With HSE06 hybrid DFT, we obtain for Mo3PdSe8 (R-3) a formation energy per atom of -0.33 eV atom⁻¹.